Calculated properties

SnGeSTe (R3m) / PBEsol / lowest zone-center optical phonon frequency (negative if imaginary) 72.03 cm-1
tetragonal MgCdZn₂S₄ (I4̄2m), -1.5% uniaxial strain along [110] / rMS-RPBEl / calculated smallest valence-to-conduction band gap at the same k-point 2.403 eV
MoSnS2Te2 (C2) / HSE06 / mean atomic volume 41.3 Å³/atom
tetragonal Zr₄GeSi (I422) / HSE06 / E_form -0.86 eV/atom
trigonal As₂Se₃ (P3̄m1), +2.4% biaxial strain in the (0001) plane / HSE06+D3 (remark: without LO-TO splitting) / maximum zone-center phonon frequency (no LO-TO splitting) 255 cm-1
Sr3Ca3As4P2 (P-62m) / TM / alloy formation enthalpy from the P6̄2m parent compounds Ca₃As₂P and Sr₃As₂P 12.52 meV atom⁻¹
orthorhombic Cs₃H₂F (Immm), -0.75% biaxial strain in the (001) plane / DD-RSH-CAM+SOC / calculated E_gap 5.42 eV
tetragonal Zn₄SeS₂Te (I4̄), -1% biaxial strain in the (100) plane / Stillinger-Weber (force field) / mean atomic volume 22.6 Å³/atom
orthorhombic NaLi₂Zr₃Rh₃Sn₃ (Imm2) / HISS / mean atomic volume 16.8 Å³/atom
half-Heusler HfPtGe (F-43m), +2.4% biaxial strain in the (111) plane / PET-OMAD-S (machine-learned potential) / strain energy per atom 18.04 meV atom⁻¹ / mean biaxial stress (tension positive) 6.179 GPa
hexagonal Ni₂InSn (P6₃/mmc) / r2SCAN / ρ_ab (phonon-limited, 300 K) 6.778 μΩ-cm / c-axis ρ_e-ph at 300 K 15.18 μΩ-cm / λ_ep 0.207 / electron mean free path (EMFP) at 300 K 16.02 nm
monoclinic HgCdS₂ (Cm), on the lattice of HgZnS2 / r²SCAN+rVV10 (remark: doubtful: a control may not isolate what it is meant to, or may not be quite as described) / calculated smallest valence-to-conduction band gap at the same k-point 1.114 eV